Computed values

A (010) slab of tantala [#65] (slab thickness = 19.5 Å) was studied in HSE06@PBE, where its electron affinity χ equals 3.97 eV. When Ta2O5 (phase not stated) is measured, the electron affinity is 3.3 eV.

A (100) slab of ordered Ga0.2Al0.8P [#82] (slab thickness = 4.3 Å) was studied in HSE06@PBE, where its electron affinity χ equals 4.92 eV.

A (110) slab of zinc blende cadmium(II) oxide (slab thickness = 5.4 Å) was studied in GGA-PBEsol, where its electron affinity χ equals 4.82 eV.

Within GGA-PBEsol, a (100) slab of LiBiSeTe [#31] (slab thickness = 8.9 Å) is found to have an electron affinity χ of 4.27 eV.

Within PBEsol+D3(BJ), a (11-20) slab of 2H-zinc sulphide (slab thickness = 3.8 Å) is found to have an electron affinity χ of 3.17 eV. As measured, ZnS (phase not stated) has an electron affinity of 3.9 eV (300 K).

A (11-20) slab of ordered Mg0.5Zn0.5O [#156] (slab thickness = 6.6 Å) was studied in GGA-PBEsol, where its electron affinity χ equals 3.77 eV.

Within GGA-PBEsol, a (11-20) slab of rhombohedral germanium monotelluride (slab thickness = 22.9 Å) is found to have an electron affinity χ of 4.22 eV. As measured, GeTe (R3m) has an electron affinity of 4.2 eV (2e+20 carriers per cm³, from Al-Al2O3-GeTe junction, tunnelling).

Within GGA-PBEsol, a (010) slab of ZnSiPAs [#9] (slab thickness = 7.7 Å) is found to have an electron affinity χ of 4.63 eV.

Within HSE06@PBE, a (100) slab of alpha-cesium hydrogen difluoride [#140] (slab thickness = 12.2 Å) is found to have an electron affinity χ of 0.90 eV.

Within r²SCAN, a (010) slab of ordered In0.4Ga0.4Al0.2P [#8] (slab thickness = 4.0 Å) is found to have an electron affinity χ of 3.58 eV.

Within HSE06, a (110) slab of magnesium telluride [#216] (slab thickness = 11.5 Å) is found to have an electron affinity χ of 3.13 eV.

Within r²SCAN, a (010) slab of ordered AlP0.5As0.5 [#8] (slab thickness = 9.9 Å) is found to have an electron affinity χ of 4.56 eV.

A (010) film of YScInN3 (roughly 7 angstroms thick, using the ordered phase's crystallographic axes, outermost yttrium atoms replaced by gallium) was studied in r²SCAN, where its electron affinity χ equals 3.97 eV.

A sheet of PbSnS2 [#11] (1 layer thick) was studied in HSE06 (remark: doubtful), where its electron affinity χ equals 2.98 eV.

Within LDA, the (11-20) surface of RbScO2 [R-3m] (4.8 Å film) is found to have an electron affinity χ of 1.64 eV.

A sheet of ordered PtSTe0.25Se0.75 was studied in HSE03 (remark: doubtful), where its electron affinity χ equals 4.82 eV.

The (111) surface of K2S [Fm-3m] (4.2 Å film) was studied in GGA-PBE, where its electron affinity χ equals 1.30 eV.

Within HSE06, a sheet of BaSnPCl [#160] (1 layer thick) (remark: doubtful) is found to have an electron affinity χ of 3.38 eV.

Within rev-vdW-DF2, a sheet of arsenic selenide [#12] (1 layer thick) is found to have an electron affinity χ of 4.46 eV.

A sheet of thallous oxide was studied in GGA-PBEsol, where its electron affinity χ equals 4.10 eV.

Within GGA-PBEsol, a (001) slab of alpha-PbO2-type stannic oxide [#60] (slab thickness = 5.3 Å) is found to have an electron affinity χ of 6.44 eV. Experiment gives SnO2 (P42/mnm) an electron affinity of 4.8 eV.

The (100) surface of RbAuS [Cmcm] (16.5 Å film) was studied in PW91, where its electron affinity χ equals 2.33 eV.

Within GGA-PBEsol, a (11-20) slab of zinc silicon nitride [#160] (slab thickness = 9.2 Å) is found to have an electron affinity χ of 4.27 eV.

A (010) slab of BaSeS [#9] (slab thickness = 7.2 Å) was studied in HSE06@PBE, where its electron affinity χ equals 2.30 eV.

A sheet of ordered Sn0.5Ge0.5Se0.5Te0.5 [#26] (2 ML) was studied in GGA-PBEsol (remark: doubtful), where its electron affinity χ equals 3.68 eV.

Within GGA-PBE, a (100) slab of theta-aluminum oxide (slab thickness = 5.8 Å) is found to have an electron affinity χ of 2.78 eV. Experimentally, Al2O3 (phase not stated) has an electron affinity of 1 eV.

A sheet of 4H-tin(IV) sulfide [#186] (3 ML) was studied in PBE+D3(BJ), where its electron affinity χ equals 5.31 eV. When SnS2 (P-3m1) is measured, the electron affinity is 4.2 eV.

A (11-20) slab of ordered In0.8Ga0.2Sb [#160] (slab thickness = 4.6 Å) was studied in GGA-PBE, where its electron affinity χ equals 3.79 eV.

A (010) slab of HfSn3O8 [#65] (slab thickness = 10.3 Å) was studied in r²SCAN, where its electron affinity χ equals 5.91 eV.

Within GGA-PBE, a (110) film of GaAs (about 10 Å thick) is found to have an electron affinity χ of 4.08 eV.

Within LAK, the (0001) surface of 4H-Ge [P63/mmc] (6.7 Å film, hydrogen-capped) is found to have an electron affinity χ of 3.65 eV.

Within HSE06@PBE, a sheet of gallium(II) sulfide [#187] (2 ML) is found to have an electron affinity χ of 3.61 eV.